2H-SiC (space group P63mc), +2% biaxial strain in the (11-20) plane, other dimensions held / MEAM (force field) / E(ε) − E(0) 14.24 meV atom⁻¹ / avg. in-plane stress (+ = tension) 10.59 GPa
BST 50/50 (space group I4mm), shear strain of +1.8% between the [100] and [001] directions / PET-OMat-S (machine-learned potential) (remark: doubtful: the cells may differ in a second way, such as a distortion that only some of them made, so their differences needn't come from the stated change) / E(ε) − E(0) 0.049 meV atom⁻¹ / τ_shear 1.133 GPa
LiAg2H6 (space group P321), -1.5% (10-10) biaxial strain / SevenNet-0 (machine-learned potential) / E(ε) − E(0) 0.967 meV atom⁻¹ / avg. in-plane stress (+ = tension) -1.160 GPa
PbSn2C3 (space group P3m1), -3% uniaxial strain along [0001] / SevenNet-0 (machine-learned potential) / E(ε) − E(0) 9.862 meV atom⁻¹ / applied uniaxial stress (σ > 0 for tension) -6.256 GPa
Ba2TiSnO6 (space group P4/mmm), +2.4% uniaxial deformation along [001] / r2SCAN / E(ε) − E(0) 5.587 meV atom⁻¹ / applied uniaxial stress (σ > 0 for tension) 5.399 GPa
MoSeTe (space group P-6m2), -1.5% biaxial strain in the (0001) plane / r2SCAN+D3(BJ) / E(ε) − E(0) 6.239 meV atom⁻¹ / avg. in-plane stress (+ = tension) -2.996 GPa
In3GaTe4, nanosheet, +1.5% in-plane biaxial strain / PBE / E(ε) − E(0) 2.461 meV atom⁻¹ / average in-plane stress σ_2D (+ tensile, − compressive) 0.781 N/m
germanium monoselenide, nanosheet, +1% in-plane biaxial strain / LDA / E(ε) − E(0) 1.826 meV atom⁻¹ / average in-plane stress σ_2D (+ tensile, − compressive) 0.714 N/m
HfMo2N3 (space group P63/mmc), (11-20) plane strained biaxially by +3%, remaining dimensions unchanged / PET-OMat-S (machine-learned potential) / E(ε) − E(0) 43.61 meV atom⁻¹ / avg. in-plane stress (+ = tension) 20.46 GPa
Cs2Cd2Cl3Br3 (space group P-6m2), +2% (10-10) biaxial strain / PBE / E(ε) − E(0) 1.730 meV atom⁻¹ / avg. in-plane stress (+ = tension) 0.474 GPa
La2NiZnS6 (space group R-3), +3% (0001) biaxial strain / SevenNet-0 (machine-learned potential) / E(ε) − E(0) 11.89 meV atom⁻¹ / avg. in-plane stress (+ = tension) 3.268 GPa
LaYAl2O6 (space group Imm2), shear strain of +5.4% between the [001] and [100] directions / PET-OMAD-S (machine-learned potential) / E(ε) − E(0) 7.345 meV atom⁻¹ / τ_shear 4.179 GPa
InAlN2 (space group P3m1), +2% (10-10) biaxial strain / LDA / E(ε) − E(0) 9.833 meV atom⁻¹ / avg. in-plane stress (+ = tension) 6.070 GPa
Si5CGe4 (space group I-4m2), -1% (001) biaxial strain / GFN1-xTB (tight binding) / E(ε) − E(0) 1.983 meV atom⁻¹ / avg. in-plane stress (+ = tension) -1.519 GPa
ZnSiO3 (space group Imm2), +2.4% biaxial strain in the (100) plane, other dimensions held / rigid-ion Morse (force field) / E(ε) − E(0) 13.47 meV atom⁻¹ / avg. in-plane stress (+ = tension) 9.104 GPa
WTiMoS6, nanosheet, in-plane uniaxial ε = -0.5%, ⊥ shortest lattice translation / CHGNet 0.3.0 (machine-learned potential) / E(ε) − E(0) 0.142 meV atom⁻¹ / 2D uniaxial stress σ (positive in tension) -0.316 N/m
PtPdSi (space group P3m1), +4.5% shear strain between [1-100] and [0001] / MACE-MPA-0 (machine-learned potential) / E(ε) − E(0) 7.589 meV atom⁻¹ / τ_shear 3.433 GPa
gallium(III) arsenide, shear strain of +6.75% between the [110] and [001] directions / PBE / E(ε) − E(0) 17.12 meV atom⁻¹ / τ_shear 3.415 GPa
Co3S4 (space group Fd-3m), -0.75% uniaxial strain along [001] / MACE-MPA-0 (machine-learned potential) / E(ε) − E(0) 0.399 meV atom⁻¹ / applied uniaxial stress (σ > 0 for tension) -1.193 GPa
ScInBi2O6 (space group R3), shear strain of +4.5% between the [0001] and [11-20] directions / SevenNet-l3i5 (machine-learned potential) / E(ε) − E(0) 3.831 meV atom⁻¹ / τ_shear 1.879 GPa
NbW3C4 (space group Imm2), (100) plane strained biaxially by +3%, remaining dimensions unchanged / MACE-MPA-0 (machine-learned potential) / E(ε) − E(0) 58.43 meV atom⁻¹ / avg. in-plane stress (+ = tension) 27.28 GPa
SiGe (space group Imm2), -1% (001) biaxial strain / GFN1-xTB (tight binding) / E(ε) − E(0) 2.260 meV atom⁻¹ / avg. in-plane stress (+ = tension) -1.583 GPa
tungsten disulphide (space group P63/mmc), (0001) plane strained biaxially by +2.4%, remaining dimensions unchanged / GFN1-xTB (tight binding) / E(ε) − E(0) 14.28 meV atom⁻¹ / avg. in-plane stress (+ = tension) 5.324 GPa
Sb2Te3 (space group Pnma), +3% biaxial strain in the (100) plane / PBE+D3(BJ) / E(ε) − E(0) 10.72 meV atom⁻¹ / avg. in-plane stress (+ = tension) 1.716 GPa